Computed values

Crystal & Symmetry & Case & Functional & Remark & Result \\
\hline
AlGa7As8 & No. 216 & interstitial molybdenum, an ordered alloy & r2SCAN & the spin is unsure; a lower state may be missing & N_unpaired (q = +2) 2; N_unpaired (q = +1) 1; N_unpaired (q = 0) 0.0; m_loc(Mo), q = +2, PAW-sphere projection 1.42 μ_B; m_loc(Mo), q = +1, PAW-sphere projection 0.70 μ_B \\
Si2CN4 & No. 41 & rhenium on the silicon site & r2SCAN & the spin is unsure & N_unpaired (q = +2) 1; N_unpaired (q = +1) 2; N_unpaired (q = 0) 1; N_unpaired (q = -2) 1; N_unpaired (q = -3) 0.0; m_loc(Re), q = +2, PAW-sphere projection 0.75 μ_B \\
Al3GaP4 & No. 215 & lead on the aluminum site, an ordered alloy & r2SCAN & - & N_unpaired (q = +1) 0.0; N_unpaired (q = 0) 1 \\
Al3InP4 & No. 215 & copper on the aluminum site, an ordered alloy & r2SCAN & the spin is unsure & N_unpaired (q = 0) 2; N_unpaired (q = -1) 1; N_unpaired (q = -2) 0.0; m_loc(Cu), q = 0, PAW-sphere projection 0.39 μ_B \\
HfZrO4 & P21 & Pd on Hf's site, an ordered alloy & r2SCAN & the spin is unsure & N_unpaired (q = +1) 1; N_unpaired (q = 0) 0.0; N_unpaired (q = -1) 1; N_unpaired (q = -3) 1; N_unpaired (q = -4) 0.0; m_loc(Pd), q = +1, PAW-sphere projection 0.12 μ_B \\
beta-SiC & - & interstitial gold & r2SCAN & the spin is unsure; a lower state may be missing; the guest may have taken a host atom's site & N_unpaired (q = +2) 1; m_loc(Au), q = +2, PAW-sphere projection 0.13 μ_B \\
zinc-blende CdS & F-43m & Rh on Cd's site & r2SCAN & the spin is unsure & N_unpaired (q = +2) 1; N_unpaired (q = +1) 2; N_unpaired (q = 0) 3; m_loc(Rh), q = +2, PAW-sphere projection 0.55 μ_B; m_loc(Rh), q = +1, PAW-sphere projection 1.25 μ_B; m_loc(Rh), q = 0, PAW-sphere projection 1.95 μ_B \\
MgZn7Se8 & F-43m & interstitial C, an ordered alloy & r2SCAN & the spin is unsure; a lower state may be missing & N_unpaired (q = +2) 0.0; N_unpaired (q = +1) 1; N_unpaired (q = 0) 2; N_unpaired (q = -1) 1; m_loc(C), q = +1, PAW-sphere projection 0.16 μ_B; m_loc(C), q = 0, PAW-sphere projection 0.60 μ_B \\
rhombohedral MoS2 & - & potassium on the molybdenum site & r²SCAN+rVV10 & the spin is unsure & N_unpaired (q = 0) 1; N_unpaired (q = -2) 1; N_unpaired (q = -3) 0.0; m_loc(K), q = 0, PAW-sphere projection 0.01 μ_B; m_loc(K), q = -2, PAW-sphere projection 0.02 μ_B \\
Al8SbAs7 & No. 216 & tin on the antimony site, an ordered alloy & r2SCAN & - & N_unpaired (q = 0) 1; N_unpaired (q = -1) 0.0 \\
CdMg3Te4 & No. 215 & titanium on the cadmium site, an ordered alloy & r²SCAN+rVV10 & the spin is unsure & N_unpaired (q = +2) 0.0; N_unpaired (q = +1) 1; N_unpaired (q = 0) 2; m_loc(Ti), q = +1, PAW-sphere projection 0.96 μ_B; m_loc(Ti), q = 0, PAW-sphere projection 1.65 μ_B \\
SnZn2O4 & No. 91 & rhenium on the tin site & r2SCAN & the spin is unsure & N_unpaired (q = +3) 0.0; N_unpaired (q = +2) 1; N_unpaired (q = +1) 2; N_unpaired (q = 0) 3; m_loc(Re), q = +2, PAW-sphere projection 0.79 μ_B; m_loc(Re), q = +1, PAW-sphere projection 1.64 μ_B \\
MgAl2O4 spinel & Fd-3m & Y on Mg's site & r2SCAN & - & N_unpaired (q = +1) 0.0; N_unpaired (q = 0) 1 \\